DFT results

* Mg$_2$Al$_2$Te$_4$Se (space group No. 164): vdW-DF2 (remark: without LO-TO splitting) highest optical phonon frequency at Γ 369 cm-1
* Cd$_3$SnSe$_4$ (cadmium tin selenide) (space group No. 221): PBEsol longitudinal sound velocity v$_l$ (polycrystalline) 3.965 km/s, polycrystalline shear wave velocity 2.098 km/s, θ$_D$^el 244.9 K
* RbNaZn2P2 (space group P4mm): r2SCAN+D4 (remark: doubtful) static relative permittivity 14.4
* intermetallic LaMgAg$_2$In$_2$ (space group No. 164): HSE06 volume 24.1 Å³ per atom
* Ge$_3$Si (space group No. 115), +3% uniaxial strain parallel to [001]: PBEsol elastic strain energy 6.245 meV per atom, uniaxial stress (+ tensile, − compressive) 3.102 GPa
* Hf$_3$MoC$_4$ (hafnium molybdenum carbide) (space group No. 65): r2SCAN+rVV10 computed VBM–CBM gap 0.00 eV
* intermetallic Li$_3$InMn$_4$Sn$_4$ (space group No. 107): r2SCAN ΔE$_f$ -0.12 eV/atom
* Ni2In (space group Fd-3m): HSE06 density of states N(E) averaged over approximately E$_F$ ± 0.2 eV 0.731 states/eV per atom
* Zn$_2$SnSiAs$_4$ (space group No. 121): HSE06 lattice constant a 5.710 Å, unit cell dimension c 11.50 Å, mass density 5.114 g/cm^3, ⟨d$_{NN}$⟩ 2.429 Å, distance from silicon to the closest atom in its first coordination shell 2.377 Å, largest Si–ligand distance in the first coordination shell 2.377 Å
* intermetallic Ta$_3$Cr (space group No. 123), in the Ta$_3$W lattice: BLYP spin polarization ratio near the Fermi energy -23.79 %, largest local spin magnetic moment μ$_{spin}$ 1.241 μB
* HgSnSe (mercury tin selenide) (space group No. 156): HISS B$_0$ 22 GPa
* Ba$_3$SrZn$_2$Bi$_2$Sb$_2$ (space group No. 6): PET-OMat-S (machine-learned potential) ΔE$_f$ -0.76 eV/atom